monoclinic Hg3CdSeSTe2 (Pm) by DFT (PBEsol) → mixing enthalpy with respect to R3m Hg3CdSe2Te2 and R3m Hg3CdS2Te2 -0.484 meV/atom